Calculated properties

Task: estimate the rev-vdW-DF2 result for ordered Na0.75Li0.25Cl (space group Pm-3m, cubic) (remark: doubtful).
Answer: highest zone-centre vibration of the computed cell 231.5 cm⁻¹

Task: estimate the r²SCAN result for a two-dimensional (2D) nanosheet of SSeW.
Answer: highest zone-centre vibration of the computed cell 410.4 cm⁻¹

Q: What does PBE+D3 give for BiInSb6Te12 (space group Pm, monoclinic)?
A: The highest zone-centre vibration of the computed cell is 166.0 cm⁻¹ and the energy of mixing from BiSb3Te6 and InSb3Te6 in the R3m structure is -0.478 meV/atom.

Q: What does PET-OMat-S (machine-learned potential) give for Tl6NbAsSe8 (space group P-43m)?
A: The highest zone-centre vibration of the computed cell is 305.4 cm⁻¹ and the energy of mixing from Tl3AsSe4 and Tl3NbSe4 in the I-43m structure is 2.476 meV/atom.

Task: estimate the LDA result for MgCdS2 (space group P4/mmm).
Answer: highest zone-centre vibration of the computed cell 288.1 cm⁻¹ and energy of mixing from CdS and MgS in the Fm-3m structure 18.61 meV/atom

Task: estimate the PBE result for KLaHfTiO6 (space group F-43m).
Answer: highest zone-centre vibration of the computed cell 830.5 cm⁻¹

Q: What does MACE-MPA-0 (machine-learned potential) give for Sr2ZrRuO6 (space group I4/m)?
A: The highest zone-centre vibration of the computed cell is 720.3 cm⁻¹.

Task: estimate the SevenNet-l3i5 (machine-learned potential) result for Al2O6ScY (space group R32, rhombohedral).
Answer: highest zone-centre vibration of the computed cell 734.2 cm⁻¹